Computed values

- HfGeO4 (I41/a), +2.25% uniaxial strain along [110], other dimensions held: PBE lowest ω_opt(Γ) (< 0 if imaginary) 124.9 1/cm
- TiN, +1% strain applied along the [111] axis: MEAM (force field) lowest ω_opt(Γ) (< 0 if imaginary) 465.6 1/cm
- CrGe2Se3 (Immm): SevenNet-l3i5 (machine-learned potential) lowest ω_opt(Γ) (< 0 if imaginary) -74.06 1/cm
- Sc7AlN8 (C2/m): PET-OMat-S (machine-learned potential) lowest ω_opt(Γ) (< 0 if imaginary) 140.9 1/cm
- TiWN2 (Pmm2): PBEsol (remark: doubtful: differences from other cells or methods may come from unequal k-meshes, smearings or other settings) lowest ω_opt(Γ) (< 0 if imaginary) 245.8 1/cm
- ScCu4Al8 (I4/mmm): PET-MAD-S 1.6 (machine-learned potential) lowest ω_opt(Γ) (< 0 if imaginary) 78.86 1/cm
- KIn2Cl3 (Immm): r2SCAN lowest ω_opt(Γ) (< 0 if imaginary) -80.06 1/cm, one-third of the trace of the high-frequency dielectric tensor 3.980, static refractive index n(0) averaged over directions 1.995
- Zn6STe5 (Cm): PET-MAD-S 1.6+D3(BJ) (machine-learned potential) lowest ω_opt(Γ) (< 0 if imaginary) 45.61 1/cm
- ZnSnN2 (R3m): MACE-MPA-0 (machine-learned potential) lowest ω_opt(Γ) (< 0 if imaginary) 82.91 1/cm
- ZrTiO4 (Cmmm), (100) in-plane biaxial strain of -1.6%: rigid-ion Morse (force field) lowest ω_opt(Γ) (< 0 if imaginary) 167.0 1/cm
- BaCaSn2O6 (P4/mmm): SevenNet-l3i5 (machine-learned potential) lowest ω_opt(Γ) (< 0 if imaginary) -127.2 1/cm
- FePI (Pmn2_1): PBEsol lowest ω_opt(Γ) (< 0 if imaginary) 114.2 1/cm
- ScInN2 (R-3m), -4.5% uniaxial strain along [0001], other dimensions held: r2SCAN lowest ω_opt(Γ) (< 0 if imaginary) 163.5 1/cm
- LaScO3 (P2_1/m): MACE-MPA-0 (machine-learned potential) lowest ω_opt(Γ) (< 0 if imaginary) 99.29 1/cm
- VCoGe (P6_3/mmc): MACE-MPA-0 (machine-learned potential) lowest ω_opt(Γ) (< 0 if imaginary) 52.36 1/cm
- Hf2IrAgSn2 (R3m): PET-OMat-S+D3(BJ) (machine-learned potential) lowest ω_opt(Γ) (< 0 if imaginary) 67.54 1/cm
- PdPtSe2S2, free-standing 2D crystal, uniaxially strained by +0.75% along a shortest lattice vector: PET-OMAD-S+D3(BJ) (machine-learned potential) lowest ω_opt(Γ) (< 0 if imaginary) 95.03 1/cm
- Bi2O2Se (I4/mmm): PBEsol lowest ω_opt(Γ) (< 0 if imaginary) 55.52 1/cm
- WSe2, sheet: PBE lowest ω_opt(Γ) (< 0 if imaginary) 167.9 1/cm
- Hg7S4Se3 (R3m): Stillinger-Weber (force field) lowest ω_opt(Γ) (< 0 if imaginary) 20.75 1/cm
- Bi2Te3, free-standing 2D crystal, +1% in-plane biaxial strain: PET-OMat-S+D3(BJ) (machine-learned potential) lowest ω_opt(Γ) (< 0 if imaginary) 37.08 1/cm
- Na4MnN2S (P4/mmm): MACE-MPA-0 (machine-learned potential) lowest ω_opt(Γ) (< 0 if imaginary) 35.07 1/cm
- Ga8P7Sb (Cm): PET-OMat-S (machine-learned potential) lowest ω_opt(Γ) (< 0 if imaginary) 42.79 1/cm
- AlSb, free-standing 2D crystal: PBEsol lowest ω_opt(Γ) (< 0 if imaginary) 52.93 1/cm